Computed values

Zr2Ru3PdSi3 (zirconium ruthenium palladium silicide) (space group Amm2, no. 38), neutral vacant Zr site, 36 atoms/cell | PBEsol | DOS within ~0.4 eV of EF: 0.568 states/eV per atom
FeRh4ZnIn2 (space group P4/mmm), Sn substituting for In (site 1 of 2), 12.5% Sn | r2SCAN | DOS within ~0.4 eV of EF: 0.345 states/eV per atom | spin polarisation of the electronic states near the Fermi level: -32.03 % | net magnetic moment of the simulation cell (spin only): 18.2 μB | largest local magnetic moment (spin contribution): 3.507 μB
Hf-Zr-Mo-Zn compound HfZrMoZn (space group F-43m, no. 216), neutral H interstitial, 32 atoms/cell | PBEsol | DOS within ~0.4 eV of EF: 0.758 states/eV per atom
Ba2PdCu3Sb4 (barium palladium copper antimonide) (space group P-4m2, no. 115) | PBEsol (remark: doubtful) | DOS within ~0.4 eV of EF: 0.369 states/eV per atom
AlB3N3As (space group Pm), O substituting for N (site 3 of 3), 1 in 12 | LDA | DOS within ~0.4 eV of EF: 0.200 states/eV per atom
Mo2V2S3Te5 (space group P3m1), In substituting for Mo (site 1 of 2), 1 in 6 | r²SCAN+rVV10 | DOS within ~0.4 eV of EF: 0.337 states/eV per atom | spin polarisation of the electronic states near the Fermi level: 8.81 % | net magnetic moment of the simulation cell (spin only): 8.761 μB | largest local magnetic moment (spin contribution): 1.277 μB
Ag-In-Sn compound Ag15InSn4 (space group P4/mmm, no. 123) | r2SCAN (remark: doubtful) | DOS within ~0.4 eV of EF: 0.319 states/eV per atom
Ta-Nb-Fe compound Ta3Nb4Fe (space group P4/mmm, no. 123) | r2SCAN | DOS within ~0.4 eV of EF: 1.103 states/eV per atom | spin polarisation of the electronic states near the Fermi level: 0.28 % | largest local magnetic moment (spin contribution): 2.093 μB
Fe-Pt-Ni compound FePt2Ni8 (space group C2/m, no. 12) | PBEsol | DOS within ~0.4 eV of EF: 1.229 states/eV per atom | spin polarisation of the electronic states near the Fermi level: -47.24 % | Voigt–Reuss–Hill shear modulus: 98.91 GPa | Young's modulus E in the Hill approximation: 260.2 GPa | largest local magnetic moment (spin contribution): 2.859 μB | Poisson's ratio from the Hill-averaged bulk and shear moduli: 0.316
YGeS (space group I4/mmm), In substituting for Ge, 1 in 10 | AM05 | DOS within ~0.4 eV of EF: 0.370 states/eV per atom
NbMoS2Se2 (space group Pm), neutral S vacancy (site 3 of 4), 24-atom cell | LDA | DOS within ~0.4 eV of EF: 0.541 states/eV per atom
V3Al2C (vanadium aluminum carbide) (space group P4_132, no. 213) | OFR2 | DOS within ~0.4 eV of EF: 0.515 states/eV per atom
Ca2MnNi3As4 (calcium manganese nickel arsenide) (space group C222, no. 21), substitutional P on the As site (site 1 of 3), 1 in every 12 substituted | r2SCAN | DOS within ~0.4 eV of EF: 0.394 states/eV per atom | spin polarisation of the electronic states near the Fermi level: 13.38 % | net magnetic moment of the simulation cell (spin only): 11.15 μB | largest local magnetic moment (spin contribution): 3.712 μB
Nb5PdSe8 (niobium palladium selenide) (space group P1, no. 1), dopants close together | HISS | DOS within ~0.4 eV of EF: 0.291 states/eV per atom
Ba2 Cu4 Ge1 Sb3 (space group C222, no. 21), substitutional As on the Sb site (4-fold site), 1 in every 9 substituted | r²SCAN+SOC | DOS within ~0.4 eV of EF: 0.344 states/eV per atom
Hf5N4 (hafnium nitride) (space group R-3m, no. 166), substitutional Ta on the Hf site (site 1 of 3), 1 in every 20 substituted | MS-B86bl (remark: doubtful: the average over energy may be far from the value at the Fermi level itself, and can even change the other way) | DOS within ~0.4 eV of EF: 0.409 states/eV per atom